Simulation summary

When Zr₄CuGe [P4/mcc] is calculated with r²SCAN, the formation energy per atom is -0.43 eV per atom.

We ran r²SCAN on CeRu2Ge2 [I4/mmm] and found that its formation energy per atom is -0.72 eV per atom.

We ran HSE06+D3 on Ag₂GeTeSe₂ [Cmc2₁] and found that its formation energy per atom is -0.16 eV per atom.

When Ga2Te3 [Cc] is calculated with r2SCAN+rVV10, the formation energy per atom is -0.38 eV per atom. In experiments on Ga2Te3 (α, F-43m), the formation enthalpy is -239 kJ/mol.

We ran r²SCAN on Lu2MnS4 [Fd-3m] and found that its formation energy per atom is -1.99 eV per atom.

We ran r²SCAN on Ti2GaC MAX phase [P63/mmc] and found that its formation energy per atom is -0.85 eV per atom.

When HgC₄F₆ [P1̄] is calculated with HSE06+D3, the formation energy per atom is -0.85 eV per atom.

When SiS₂ [P2₁/c] is calculated with rev-vdW-DF2, the formation energy per atom is -0.67 eV per atom. In the lab, SiS2 (Ibam) shows a formation enthalpy of -250.6 kJ/mol, or -0.8658 eV/atom (298 K).

When TaV₂C [P6₃/mmc] is calculated with r²SCAN, the formation energy per atom is -0.32 eV per atom.

When La4IrSe3 [R-3m] is calculated with r2SCAN+rVV10, the formation energy per atom is -1.89 eV per atom.

When Ca₄AsCl₅ [C2/m] is calculated with r2SCANh, the formation energy per atom is -2.45 eV per atom.

We ran r2SCAN+rVV10 on Sc4GeTe3 [Pm-3m] and found that its formation energy per atom is -1.22 eV per atom.

When CrVO₄ [C2/m] is calculated with r2SCAN+U, the formation energy per atom is -2.34 eV per atom.

When NiAs-type AlP [P6₃/mmc] is calculated with r²SCAN, the formation energy per atom is -0.44 eV per atom. Experiment gives AlP (F-43m) a formation enthalpy of -166.5 kJ/mol (single crystal, 298 K).

When YVO3 [Pnma] is calculated with PBE0, the formation energy per atom is -3.31 eV per atom.

We ran r²SCAN on Co₂₁In₂B₆ [Fm3̄m] and found that its formation energy per atom is -0.06 eV per atom.